Task: estimate the PBEsol result for Hg₁₀CdZnTe₁₂ (space group P1).
Answer: volume 30 Å^3/atom